dissociation of adsorbed CH3CH(CH3)OH into adsorbed CH3CH(CH3)O and H on Ru(0001) at an EtCp precoverage of 1.9 nm⁻², surface cell area 1.59 nm² / optB88-vdW//rev-vdW-DF2 (remark: the same calculation in rev-vdW-DF2 missed its lab check on clean surfaces' barriers; the clean surface's cell may differ in width) / transition-state energy relative to that on the clean surface, both referenced to the gas phase: -0.18 eV
MoOCl4* dissociation to MoOCl3* + Cl* on B/Mo(110) with 23.2 B atoms/nm², surface cell area 1.12 nm² / RPBE//rev-vdW-DF2 (remark: it binds differently on the clean surface; the clean surface's value is doubtful) / transition-state energy relative to that on the clean surface, both referenced to the gas phase: 3.57 eV